DFT results

| crystal | symmetry | case | method | remark | result |
|---|---|---|---|---|---|
| HfO2 on In2O3 (both amorphous) | - | In atom (bonded to 4 O at 2.06 to 2.31 Å and 1 N at 2.13 Å; bonded to the added N; 2.4 Å into the amorphous In2O3 from the interface) at an O vacancy with added NH (charge +2; 1.3 Å into the amorphous In2O3 from the interface) in a stack | HSE06 ΔSCF | atoms' shifts narrowly missed their lab check; one small model of the interface; includes a wider rearrangement of the stack | core-level In 3d binding-energy shift (relative to the same atom without the defect) 0.22 eV |
| bixbyite In2O3 | Ia-3 | carbon atom occupying an oxygen lattice site (C_{O}), charge +2, atom: In with 4 O at 2.05 to 2.21 Å and 1 C at 2.21 Å, 2.2 Å from the defect | HSE06 ΔSCF on r2SCAN geometries | such values missed their lab check, which had only other elements | core-level In 3d binding-energy shift (relative to the same site in the perfect crystal) 0.87 eV; core-level In 3d binding-energy shift (relative to the mean over In's sites in the perfect crystal) 0.83 eV |
| amorphous InGaZnO4 | - | In atom (with a share of the trapped electrons; neighbours O at 2.08, 2.18, 2.21 and 2.27 Å; nearest metal Zn at 3.02 Å; 1.75 Å from the defect) at an O vacancy (charge 0; the missing O was bonded to 3 In; nearest metals In at 1.7 Å, In at 1.8 Å, In at 2.1 Å, Zn at 3.1 Å and In at 3.2 Å) | HSE06 ΔSCF on r2SCAN geometries | not checked against measurements; a learned potential made the glass | core-level In 3d binding-energy shift (relative to its element's mean in the defect-free film) -0.47 eV |
| amorphous ternary oxide containing indium and gallium in a mole ratio of 1 to 2 | - | In atom (with a share of the trapped electrons; neighbours O at 2.02, 2.12 and 2.19 Å; nearest metal Ga at 2.54 Å; 2.08 Å from the defect) at an O vacancy (charge 0; the missing O was bonded to 1 In and 2 Ga; nearest metals Ga at 1.4 Å, Ga at 2.0 Å, In at 2.1 Å, Ga at 3.4 Å and Ga at 3.4 Å) | LAK ΔSCF on r2SCAN geometries | not checked against measurements; a learned potential made the glass | core-level In 3d binding-energy shift (relative to its element's mean in the defect-free film) -0.38 eV |
| amorphous ternary oxide containing indium and gallium in a mole ratio of 3 to 1 | - | In atom (neighbours O at 2.05, 2.13, 2.14, 2.25, 2.31 and 2.31 Å; nearest metal Ga at 3.14 Å), pristine, quenched model 1 | HSE06 ΔSCF on r2SCAN geometries | not checked against measurements; a learned potential made the glass | core-level In 3d binding-energy shift (relative to its element's mean in the defect-free film) 0.22 eV |
| a-InGaZnO (In:Ga:Zn = 5:1:6) | - | In atom (neighbours O at 2.12, 2.14, 2.16, 2.16 and 2.22 Å; nearest metal Zn at 3.05 Å; 2.89 Å from the defect) at interstitial H (charge +1; as a hydroxyl; nearest metals Zn at 2.6 Å, Ga at 2.7 Å, Zn at 2.8 Å, Zn at 2.8 Å and In at 2.9 Å) | r2SCAN ΔSCF | not checked against measurements; a learned potential made the glass; without the cell's charged background, about 0.2 eV higher per unit of positive charge | core-level In 3d binding-energy shift (relative to its element's mean in the defect-free film) 0.94 eV |
| amorphous In-Zn oxide (In:Zn = 5:1) | - | In atom (with a share of the trapped electrons; neighbours O at 2.15, 2.17, 2.24, 2.24 and 2.62 Å; nearest metal In at 2.76 Å; 2.96 Å from the defect) at interstitial H (charge -1; as a hydroxyl; nearest metals In at 2.5 Å, In at 2.6 Å, In at 2.6 Å, In at 2.7 Å and In at 3.0 Å) | r2SCAN ΔSCF | not checked against measurements; a learned potential made the glass; it may ionize in a larger cell; metals trap two of the electrons, and in HSE06 such forms are almost never as stable as charge +1; includes a lasting rearrangement of the glass; without the cell's charged background, about 0.2 eV higher per unit of positive charge | core-level In 3d binding-energy shift (relative to its element's mean in the defect-free film) -0.25 eV |
| a-InGaZnO (In:Ga:Zn = 5:1:3) | - | In atom (with a share of the trapped electrons; neighbours O at 2.12, 2.13, 2.14 and 2.19 Å; nearest metal In at 3.02 Å; 1.69 Å from the defect) at an O vacancy (charge 0; the missing O was bonded to 4 In; nearest metals In at 1.7 Å, In at 1.9 Å, In at 2.1 Å, In at 2.6 Å and Zn at 3.2 Å) | LAK ΔSCF on r2SCAN geometries | not checked against measurements; a learned potential made the glass; it may ionize in a larger cell | core-level In 3d binding-energy shift (relative to its element's mean in the defect-free film) -0.42 eV |
| a-InGaZnO (In:Ga:Zn = 1:1:2) | - | nearest metal to an H on metal at an O vacancy holding two H (charge 0) | r2SCAN ΔSCF | not checked against measurements; a learned potential made the glass; some sites include a lasting rearrangement of the glass | core-level In 3d binding-energy shift (relative to its element's mean in the defect-free film, mean over 5 sites where that is In) 0.27 eV; core-level In 3d binding-energy shift (relative to its element's mean in the defect-free film, lowest of 5 sites where that is In) 0.12 eV; core-level In 3d binding-energy shift (relative to its element's mean in the defect-free film, highest of 5 sites where that is In) 0.59 eV; scatter (1σ) of the core-level In 3d binding-energy shift (over 5 sites where that is In) 0.19 eV; core-level Zn 2p binding-energy shift (relative to its element's mean in the defect-free film, mean over 4 sites where that is Zn) 0.02 eV; core-level Zn 2p binding-energy shift (relative to its element's mean in the defect-free film, lowest of 4 sites where that is Zn) -0.56 eV |
| CuAu-I ordered InGaAs2 | P-4m2 | antimony atom occupying a gallium lattice site (Sb_{Ga}), In and Ga in alternate (001) planes (the real alloy is mostly random), charge +2, atom: In with 4 As at 2.61 to 2.67 Å, 4.2 Å from the defect | HSE06 ΔSCF on r2SCAN geometries | such values missed their lab check, which had only other elements; one k-point can split like atoms by about 0.3 eV | core-level In 3d binding-energy shift (relative to the perfect crystal) 0.49 eV |
| a-InGaZnO (In:Ga:Zn = 3:1:1) | - | In atom (neighbours O at 2.10, 2.14, 2.20 and 2.28 Å; H at 1.81 Å; nearest metal Zn at 2.92 Å; 1.81 Å from the defect) at interstitial H (charge -1; as H on metal; nearest metals In at 1.8 Å, Ga at 1.9 Å, In at 2.8 Å, In at 3.0 Å and In at 3.2 Å) | LAK ΔSCF on r2SCAN geometries | not checked against measurements; a learned potential made the glass; usually not the lowest form at this charge; without the cell's charged background, about 0.2 eV higher per unit of positive charge | core-level In 3d binding-energy shift (relative to its element's mean in the defect-free film) -0.21 eV |
| HfO2 on InGa3Zn2O8 (both amorphous) | - | In atom (bonded to 3 O at 2.08 to 2.16 Å and 1 N at 2.16 Å; bonded to the added N; 6.0 Å into the amorphous InGa3Zn2O8 from the interface) at an O vacancy with added N (charge -1; 6.2 Å into the amorphous InGa3Zn2O8 from the interface) in a stack | PBEsol ΔSCF on HSE06 geometries | atoms' shifts narrowly missed their lab check; one small model of the interface; includes a wider rearrangement of the stack | core-level In 3d binding-energy shift (relative to the same atom without the defect) -0.25 eV; initial-state part of the In 3d shift (relative to the same atom without the defect) -0.14 eV; final-state (screening) part of the In 3d shift (relative to the same atom without the defect) -0.11 eV |
| a-InGaZnO (In:Ga:Zn = 1:2:1) | - | In atom (with a share of the trapped electrons; neighbours O at 2.12, 2.12, 2.17 and 2.31 Å; nearest metal Ga at 2.56 Å; 1.72 Å from the defect) at an O vacancy (charge 0; the missing O was bonded to 1 In, 2 Ga and 1 Zn; nearest metals Ga at 1.6 Å, In at 1.7 Å, Ga at 2.1 Å, Zn at 2.5 Å and Zn at 3.6 Å) | HSE06 ΔSCF on r2SCAN geometries | not checked against measurements; a learned potential made the glass | core-level In 3d binding-energy shift (relative to its element's mean in the defect-free film) -0.79 eV |
| a-InGaZnO (In:Ga:Zn = 4:1:1) | - | In atom (with a share of the trapped electrons; neighbours O at 2.08, 2.15 and 2.16 Å; nearest metal Zn at 2.74 Å; 1.78 Å from the defect) at an O vacancy holding one H (charge -1; as H on metal; the missing O was bonded to 1 In and 2 Ga; nearest metals Zn at 1.7 Å, In at 1.8 Å, In at 2.3 Å, In at 2.4 Å and Ga at 3.5 Å) | LAK ΔSCF on r2SCAN geometries | not checked against measurements; a learned potential made the glass; metals trap two of the electrons, and in HSE06 such forms are almost never as stable as charge +1; without the cell's charged background, about 0.2 eV higher per unit of positive charge | core-level In 3d binding-energy shift (relative to its element's mean in the defect-free film) 0.08 eV |
| amorphous ternary oxide containing indium and zinc in a mole ratio of 1 to 1 | - | In atom (with a share of the trapped electrons; neighbours O at 2.15, 2.17, 2.28 and 2.40 Å; nearest metal In at 2.83 Å; 1.9 Å from the defect) at an O vacancy (charge 0; the missing O was bonded to 3 In; nearest metals In at 1.8 Å, In at 1.9 Å, In at 2.7 Å, Zn at 3.0 Å and Zn at 3.3 Å) | r2SCAN ΔSCF | not checked against measurements; a learned potential made the glass | core-level In 3d binding-energy shift (relative to its element's mean in the defect-free film) 0.20 eV |
| amorphous ternary oxide containing indium and zinc in a mole ratio of 1 to 3 | - | In atom (with a share of the trapped electrons; neighbours O at 2.09, 2.22, 2.28 and 2.34 Å; nearest metal In at 2.88 Å; 2.95 Å from the defect) at interstitial H (charge -1; as a hydroxyl; nearest metals Zn at 2.3 Å, Zn at 2.3 Å, Zn at 2.4 Å, Zn at 2.5 Å and Zn at 2.7 Å) | HSE06 ΔSCF on r2SCAN geometries | not checked against measurements; a learned potential made the glass; it may ionize in a larger cell; metals trap two of the electrons, and in HSE06 such forms are almost never as stable as charge +1; includes a lasting rearrangement of the glass; without the cell's charged background, about 0.2 eV higher per unit of positive charge | core-level In 3d binding-energy shift (relative to its element's mean in the defect-free film) -0.27 eV |
| a-InGaZnO (In:Ga:Zn = 2:2:1) | - | In atom (neighbours O at 2.05, 2.11, 2.20, 2.22, 2.31 and 2.31 Å; nearest metal Ga at 2.94 Å), pristine, quenched model 2 | LAK ΔSCF on r2SCAN geometries | not checked against measurements; a learned potential made the glass | core-level In 3d binding-energy shift (relative to its element's mean in the defect-free film) -0.42 eV |
| diamond cubic Si | Fd-3m | In on Si's site next to interstitial Na, charge 0, atom: In with 4 Si at 2.45 to 2.61 Å and 1 Na at 2.59 Å, part of the defect | HSE06 ΔSCF on r2SCAN geometries | such values missed their lab check, which had only other elements; one k-point can split like atoms by about 0.3 eV | core-level In 3d binding-energy shift (relative to In on Si's site at charge -1) 0.60 eV |
| a-InGaZnO (In:Ga:Zn = 2:3:1) | - | In atom (with a share of the trapped electrons; neighbours O at 2.32, 2.38 and 2.38 Å; nearest metal In at 3.21 Å; 2.25 Å from the defect) at an O vacancy holding one H (charge -1; as H on metal; the missing O was bonded to 2 In and 1 Ga; nearest metals Ga at 1.8 Å, In at 2.2 Å, In at 2.2 Å, Ga at 3.4 Å and In at 3.5 Å) | LAK ΔSCF on r2SCAN geometries | not checked against measurements; a learned potential made the glass; it may ionize in a larger cell; metals trap two of the electrons, and in HSE06 such forms are almost never as stable as charge +1; includes a lasting rearrangement of the glass; without the cell's charged background, about 0.2 eV higher per unit of positive charge | core-level In 3d binding-energy shift (relative to its element's mean in the defect-free film) -0.69 eV |
| amorphous In-Ga oxide (In:Ga = 1:1) | - | In atom (neighbours O at 2.09, 2.10, 2.11, 2.28 and 2.36 Å; nearest metal Ga at 2.81 Å; 2.66 Å from the defect) at interstitial H (charge +1; as a hydroxyl; nearest metals In at 2.7 Å, In at 2.7 Å, Ga at 2.8 Å, In at 2.8 Å and In at 2.9 Å) | HSE06 ΔSCF on r2SCAN geometries | not checked against measurements; a learned potential made the glass; includes a lasting rearrangement of the glass; without the cell's charged background, about 0.2 eV higher per unit of positive charge | core-level In 3d binding-energy shift (relative to its element's mean in the defect-free film) 0.40 eV |
| a-InGaZnO (In:Ga:Zn = 10:1:1) | - | In atom (with a share of the trapped electrons; neighbours O at 2.16, 2.17, 2.35 and 2.48 Å; nearest metal Zn at 2.57 Å; 2.58 Å from the defect) at interstitial H (charge -1; as a hydroxyl; nearest metals In at 2.6 Å, Ga at 2.6 Å, Ga at 2.8 Å, In at 2.8 Å and In at 3.1 Å) | r2SCAN ΔSCF | not checked against measurements; a learned potential made the glass; it may ionize in a larger cell; metals trap two of the electrons, and in HSE06 such forms are almost never as stable as charge +1; includes a lasting rearrangement of the glass; without the cell's charged background, about 0.2 eV higher per unit of positive charge | core-level In 3d binding-energy shift (relative to its element's mean in the defect-free film) -0.08 eV |
| amorphous In-Ga oxide (In:Ga = 2:1) | - | In atom (with a share of the trapped electrons; neighbours O at 2.10, 2.18 and 2.40 Å; H at 2.11 Å; nearest metal In at 2.82 Å; 1.4 Å from the defect) at an O vacancy holding one H (charge -1; as H on metal; the missing O was bonded to 2 In and 1 Ga; nearest metals In at 1.4 Å, In at 1.9 Å, Ga at 2.2 Å, In at 3.4 Å and In at 3.4 Å) | r2SCAN ΔSCF | not checked against measurements; a learned potential made the glass; metals trap two of the electrons, and in HSE06 such forms are almost never as stable as charge +1; without the cell's charged background, about 0.2 eV higher per unit of positive charge | core-level In 3d binding-energy shift (relative to its element's mean in the defect-free film) -0.17 eV |
| a-InGaZnO (In:Ga:Zn = 2:1:2) | - | In atom (with a share of the trapped electrons; neighbours O at 2.16, 2.20, 2.25, 2.27 and 2.28 Å; nearest metal Ga at 2.98 Å; 1.94 Å from the defect) at an O vacancy (charge 0; the missing O was bonded to 2 In and 2 Zn; nearest metals Zn at 1.6 Å, Zn at 1.7 Å, In at 1.9 Å, In at 2.6 Å and Ga at 3.4 Å) | LAK ΔSCF on r2SCAN geometries | not checked against measurements; a learned potential made the glass | core-level In 3d binding-energy shift (relative to its element's mean in the defect-free film) -0.18 eV |
| Al2O3 on InGa3Zn2O8 (both amorphous) | - | In atom (bonded to 5 O at 2.03 to 2.31 Å; 3.1 Å from the defect's centre; 2.4 Å into the amorphous InGa3Zn2O8 from the interface) at an O vacancy with added 2 H (charge +4; 0.7 Å into the amorphous InGa3Zn2O8 from the interface) in a stack | r2SCAN ΔSCF on HSE06 geometries | atoms' shifts narrowly missed their lab check; one small model of the interface; includes a wider rearrangement of the stack; the passivant doesn't stay bonded at the defect | core-level In 3d binding-energy shift (relative to the same atom without the defect) 0.91 eV |
| amorphous ternary oxide containing indium and zinc in a mole ratio of 2 to 1 | - | random atom, without defects | LAK ΔSCF on r2SCAN geometries | not checked against measurements; a learned potential made the glass | core-level In 3d binding-energy shift (relative to its element's mean in the defect-free film, mean over 4 sites) -0.10 eV; core-level In 3d binding-energy shift (relative to its element's mean in the defect-free film, lowest of 4 sites) -0.26 eV; core-level In 3d binding-energy shift (relative to its element's mean in the defect-free film, highest of 4 sites) 0.04 eV; scatter (1σ) of the core-level In 3d binding-energy shift (over 4 sites) 0.13 eV; core-level O 1s binding-energy shift (relative to its element's mean in the defect-free film, mean over 16 sites) 0.00 eV; core-level O 1s binding-energy shift (relative to its element's mean in the defect-free film, lowest of 16 sites) -0.53 eV |
| a-InGaZnO (In:Ga:Zn = 2:1:3) | - | metal with a share of the trapped electrons at an O vacancy holding one H (charge -1; with two electrons trapped on metals) | LAK ΔSCF on r2SCAN geometries | not checked against measurements; a learned potential made the glass; without the cell's charged background, about 0.2 eV higher per unit of positive charge; some sites may ionize in a larger cell; some sites include a lasting rearrangement of the glass; most sites are probably less stable than at charge +1 | core-level In 3d binding-energy shift (relative to its element's mean in the defect-free film, mean over 8 sites where that is In) -0.23 eV; core-level In 3d binding-energy shift (relative to its element's mean in the defect-free film, lowest of 8 sites where that is In) -0.46 eV; core-level In 3d binding-energy shift (relative to its element's mean in the defect-free film, highest of 8 sites where that is In) 0.08 eV |
| SiO2 on InGaZnO4 (both amorphous) | - | In atom (bonded to 4 O at 2.09 to 2.15 Å and 1 F at 2.10 Å; bonded to the added F; 0.8 Å into the amorphous InGaZnO4 from the interface) at an O vacancy with added 2 F (charge 0; 1.3 Å into the amorphous InGaZnO4 from the interface) in a stack | r2SCAN ΔSCF on HSE06 geometries | atoms' shifts narrowly missed their lab check; one small model of the interface | core-level In 3d binding-energy shift (relative to the same atom without the defect) 0.38 eV |